formula & symmetry & functional & remark & highest zone-center phonon frequency [cm⁻¹] \\
\hline
ruthenium germanide Ru$_{8}$Ge & I4/mmm & PET-OMat-S (machine-learned potential) & without LO-TO splitting & 233 \\
LiIn$_{3}$As$_{2}$S$_{2}$ & P$\bar{4}$m2 & PET-MAD-S 1.6 (machine-learned potential) & without LO-TO splitting & 360 \\
barium calcium telluride Ba$_{2}$CaTe$_{3}$ & P$\bar{3}$m1 & SevenNet-0+D3(BJ) (machine-learned potential) & without LO-TO splitting & 161 \\
Cu-Au-In compound CuAu$_{6}$In$_{2}$ & C2/m & SevenNet-l3i5 (machine-learned potential) & without LO-TO splitting & 136 \\